Simulation summary

r2SCAN+rVV10 gives B4Be2F4H3N5 [P3] a ρ of 1.93 g/cc, an energy relative to competing phases of 18 meV/atom and an E_coh per atom of 5.61 eV/atom.

r²SCAN predicts that BaCa2 intermetallic [I4/mmm] has a ρ of 2.38 g/cc, an energy relative to competing phases of 36 meV/atom, an E_coh per atom of 2.04 eV/atom and an electronic density of states at the Fermi level N(E_F) of 1.17 per eV per atom.